Calculated properties

## LaSc3N4 [No. 187]
r2SCAN meta-GGA results
density: 4.347 g/cm³
mean distance to the nearest neighbour: 2.190 Å
lattice constant a: 3.905 Å
lattice constant c: 9.541 Å
mean distance from the La site to its 5 nearest neighbours: 2.395 Å

## SrYAl4 [No. 216]
DFT-LDA results
energy of formation: -0.40 eV per atom

## MnAg2 [No. 129]
r2SCAN meta-GGA results
remark: not the ground state; without LO-TO splitting
top optical phonon: 195 cm⁻¹

## ordered Rb0.6K0.4I [No. 71]
r2SCAN meta-GGA results
mean electronic relative permittivity: 2.781
long-wavelength refractive index (mean over directions): 1.668

## Cd3Zn2Se2Te3 [No. 160], biaxially strained by +0.75% in the (0001) plane
HSE06 hybrid DFT results
lowest optical phonon at the zone centre (negative if imaginary): 25.24 cm⁻¹

## D022 HfAl3 [I4/mmm]
HSE06 hybrid DFT results
density of states within about 0.2 eV of the Fermi level: 0.257 states/eV per atom
mean Fermi velocity: 8.129 10⁵ m/s

## rock-salt SnTe [Fm-3m], -1% biaxial strain in the (111) plane
DFT (PBEsol) results
remark: doubtful: the k-mesh, or the interpolation on it, may be too coarse; without LO-TO splitting
top optical phonon: 40 cm⁻¹
measured: unstrained SnTe (rock salt, Fm-3m): zone-centre TO phonon = 3.2 meV (4 K)

## Hf8Pd [No. 139]
DFT (PBEsol) results
density of states within about 0.2 eV of the Fermi level: 1.164 states/eV per atom
elastic constant C11: 176.0 GPa
elastic constant C12: 76.12 GPa
elastic constant C13: 99.77 GPa
elastic constant C33: 139.4 GPa
elastic constant C44: 63.04 GPa

## NbNiCuIn [No. 216]
DFT (PBEsol) results
lowest optical phonon at the zone centre (negative if imaginary): 136.1 cm⁻¹

## AlZrSiN [No. 186]
r2SCAN meta-GGA results
density of states within about 0.2 eV of the Fermi level: 0.548 states/eV per atom

## BaMgPtO3 [No. 12]
HSE06 hybrid DFT results
density: 7.591 g/cm³
mean distance to the nearest neighbour: 2.078 Å
lattice constant a: 12.62 Å
lattice constant b: 3.980 Å
lattice constant c: 7.629 Å
β of the conventional cell: 112.5 °

## CaAsN [No. 11]
DFT (PBEsol) results
lattice constant a: 4.998 Å
lattice constant b: 3.923 Å
lattice constant c: 5.543 Å
density: 3.975 g/cm³
mean distance to the nearest neighbour: 1.982 Å
β of the conventional cell: 97.35 °